Ba₃Ti₂SnO₉ (Pmm2, No. 25) was studied in SevenNet-0 (machine-learned potential), where its formation energy equals -2.8 eV/atom.
Within PBEsol, TiC2O6 (C2) is found to have a mean distance from the C site to its 4 nearest neighbours of 1.394 Å.